compound & case & method & remark & ¹⁷O principal hyperfine coupling constant (smallest in magnitude) [MHz] & intermediate-magnitude principal value of the ¹⁷O hyperfine tensor [MHz] & largest-magnitude principal value of the ¹⁷O hyperfine tensor [MHz] & core-polarization contribution to the ¹⁷O isotropic hyperfine coupling constant [MHz] \\
\hline
A-type lanthanum oxide & germanium-on-lanthanum substitution (GeLa), charge 0, spin 1/2, about C3v symmetry, nucleus: O with 1 Ge at 1.93 Å and 3 La at 2.51 to 2.56 Å, 1.93 Å from the atom with the most spin, mean of 3 alike & HSE06 hybrid DFT & this charge is never the stable one & -80.5 & -81.0 & -141 & 15.8 \\